{"formula": "α-AlF3(11-20) surface", "case": "reaction Al* + 3 F* + 2 H(Me2amd)(g) → Al vacancy + AlF(Me2amd)2(g) + 2 HF(g) (Me2amd = N,N'-dimethylacetamidinate) at a top Al atom (originally bonded to 5 F), surface unit cell of 1.39 nm²", "xc": "rev-vdW-DF2//r2SCAN+rVV10", "remark": "r2SCAN+rVV10 missed its lab check on which materials etch", "ΔE_overall per atom removed [eV]": 3.77}